{"formula": "rhombohedral Mg3Zn2Se2Te3", "sg": "R3m, No. 160", "xc": "DD-RSH-CAM", "calculated E_g (direct) [eV]": 2.408}
{"formula": "In2Al2PAs3", "sg": "R3m", "xc": "HSE06", "calculated E_g (direct) [eV]": 1.508}
{"formula": "rhombohedral CdAl2S4", "sg": "R-3m, No. 166", "case": "lattice fixed to that of MgAl2S4", "xc": "HSE06+D3(BJ)", "calculated E_g (direct) [eV]": 2.638, "measured": "unstrained CdAl2S4 (tetragonal, I-4): band gap 4.2 eV (approximate)"}
{"formula": "cubic ZnY2O4", "sg": "Fd-3m, No. 227", "xc": "OFR2", "calculated E_g (direct) [eV]": 2.675}
{"formula": "orthorhombic MgZn2S2Se", "sg": "Imm2, No. 44", "case": "lattice fixed to that of CdZn2S2Se", "xc": "HSE06", "calculated E_g (direct) [eV]": 3.048}
{"formula": "rhombohedral Ba2PdSe", "sg": "R-3m, No. 166", "xc": "B1WC", "calculated E_g (direct) [eV]": 1.437}
{"formula": "beta-Ga2Se3", "case": "(010) plane strained biaxially by +3%", "xc": "r²SCAN", "calculated E_g (direct) [eV]": 1.455, "measured": "unstrained Ga2Se3 (β, Cc): band gap 1.98 eV (300 K, electrical)"}
{"formula": "Cs2Ga2BrCl5", "sg": "P1", "case": "+2% biaxial strain in the (001) plane", "xc": "PBEsol+D3", "calculated E_g (direct) [eV]": 3.542}
{"formula": "trigonal Hf3Pt2SSe9", "sg": "P3m1, No. 156", "case": "+1% strain along the [1-100] axis, no transverse cell relaxation", "xc": "HSE06", "calculated E_g (direct) [eV]": 1.621}
{"formula": "rhombohedral Ca2NBr", "sg": "R3m, No. 160", "xc": "HSE06", "calculated E_g (direct) [eV]": 3.611}
{"formula": "rhombohedral ScInGa2N4", "sg": "R-3m, No. 166", "case": "(0001) plane strained biaxially by -2.4%", "xc": "HSE06", "calculated E_g (direct) [eV]": 3.180}
{"formula": "cubic MgHfF6", "sg": "Fm-3m, No. 225", "xc": "r²SCAN", "calculated E_g (direct) [eV]": 8.396}
{"formula": "monoclinic Ba4Y3LuO10", "sg": "Cm, No. 8", "case": "(010) biaxial strain, ε_∥ = -3%, ε_⊥ = 0", "xc": "vdW-DF-cx", "calculated E_g (direct) [eV]": 2.697}
{"formula": "orthorhombic Cd2SnO4", "sg": "Pbam, No. 55", "xc": "DD-r²SCANH", "calculated E_g (direct) [eV]": 2.865}
{"formula": "triclinic Cu4Zn2Si2Se5S3", "sg": "P1, No. 1", "case": "shear strain of +6.75% between the [001] and [100] directions", "xc": "HSE06", "calculated E_g (direct) [eV]": 2.047}
{"formula": "orthorhombic SrO2", "sg": "Cmcm, No. 63", "case": "-2% [100] uniaxial strain", "xc": "B3LYP", "calculated E_g (direct) [eV]": 5.068}
{"formula": "monoclinic Ag2CdGeSeTe3", "sg": "Cm, No. 8", "case": "+2% strain along the [100] axis, no transverse cell relaxation", "xc": "HSE06", "calculated E_g (direct) [eV]": 0.582, "ΔE vs. the undeformed cell [meV/atom]": 2.444, "uniaxial stress σ (positive in tension) [GPa]": 1.288}
{"formula": "cubic KPbIrH6", "sg": "F-43m, No. 216", "xc": "HSE06", "calculated E_g (direct) [eV]": 3.131}
{"formula": "orthorhombic SiC", "sg": "Imm2, No. 44", "case": "under 16 GPa pressure", "xc": "MGGAC", "calculated E_g (direct) [eV]": 2.212, "measured": "SiC (3C, F-43m) at ambient pressure: smallest direct gap 6.0 eV (298 K)"}
{"formula": "hexagonal CdZnO2", "sg": "P63/mmc, No. 194", "xc": "r²SCAN", "calculated E_g (direct) [eV]": 0.886}
{"formula": "vacancy-ordered double perovskite Rb2HfCl6", "xc": "r²SCAN", "calculated E_g (direct) [eV]": 4.590}
{"formula": "trigonal CsCdGaCl6", "sg": "P312, No. 149", "xc": "N12-SX", "calculated E_g (direct) [eV]": 5.051}
{"formula": "rhombohedral MgHg3SeTe3", "sg": "R3m, No. 160", "case": "(0001) biaxial strain, ε_∥ = +1.6%, ε_⊥ = 0", "xc": "HSE06", "calculated E_g (direct) [eV]": 0.191, "ΔE vs. the undeformed cell [meV/atom]": 5.004, "half-trace of the in-plane stress tensor (compression negative) [GPa]": 1.447}
{"formula": "monoclinic InAl3Ga2N6", "sg": "Cm, No. 8", "case": "(001) biaxial strain, ε_∥ = +3%, ε_⊥ = 0", "xc": "r²SCAN+D3(BJ)", "calculated E_g (direct) [eV]": 2.470}
{"formula": "ZnBiI", "sg": "Cmcm", "xc": "PBEsol0", "remark": "doubtful", "calculated E_g (direct) [eV]": 1.086}
{"formula": "trigonal InGa3P2As2", "sg": "P3m1, No. 156", "xc": "HSE06", "calculated E_g (direct) [eV]": 1.322}
{"formula": "rhombohedral Ga4P3As", "sg": "R3m, No. 160", "xc": "rev-vdW-DF2", "calculated E_g (direct) [eV]": 1.130}
{"formula": "trigonal K2PdF6", "sg": "P-3m1, No. 164", "xc": "DD-r²SCANH", "calculated E_g (direct) [eV]": 7.351}
{"formula": "tetragonal NaAgCdGeSe4", "sg": "I-4, No. 82", "case": "+1% strain along the [100] axis, no transverse cell relaxation", "xc": "evGW@r²SCAN", "calculated E_g (direct) [eV]": 2.182}
{"formula": "monoclinic Cd2Sn2As2BiSb", "sg": "C2, No. 5", "case": "under 1 GPa pressure", "xc": "HISS", "calculated E_g (direct) [eV]": 0.295}
{"formula": "monoclinic CuBiO2", "sg": "C2/m, No. 12", "xc": "HSE06", "calculated E_g (direct) [eV]": 2.778}
{"formula": "tetragonal GaAl2P2As", "sg": "I-4m2, No. 119", "xc": "HSE06", "calculated E_g (direct) [eV]": 2.505}